[DFT (LDA)] AuCoHfLa [Amm2]: DOS within ~0.2 eV of EF = 0.796 states/eV per atom, mean Fermi speed = 3.437 10⁵ m/s
[PBE+D3(BJ)] Al3B3N4P2 [Amm2]: a = 5.833 Å, lattice parameter b = 2.925 Å, c = 16.78 Å, density = 2.683 g/cm3, mean NN distance = 1.687 Å
[DFT (PBE)] Ni6BGa2 [P-62m], using the Ni6BSi2 cell parameters: theoretical E_gap = 0.00 eV
[DFT (PBEsol)] VMnNP [Cc], -0.8% (001) biaxial strain: energy relative to the unstrained structure = 1.187 meV/atom, direction-averaged in-plane stress σip (positive for tension) = -1.996 GPa
[DFT (PBE)] Sc3InN4 [Pmmm], +3% shear strain between [100] and [010]: mean NN distance = 2.261 Å, min. Sc–1NN distance = 2.230 Å, largest Sc–ligand distance in the first coordination shell = 2.291 Å
[DFT (PBE)] Cu3PAs [Cmme]: density = 5.906 g/cm3, mean NN distance = 2.344 Å, a = 7.629 Å, lattice parameter b = 7.870 Å, c = 5.555 Å, Cu-site bond distance averaged over the first neighbor shell = 2.475 Å
[DFT (LDA)] NiPS3 [C2/m] (remark: doubtful: the gap is so narrow that the bands may be crossed or inverted): theoretical Eg (direct) = 0.418 eV; vs experimental value: optical gap 1.6 eV (monoclinic)
[DFT (PBE)] PbGeSSe [Pmm2]: average volume per atom = 26.7 Å^3/atom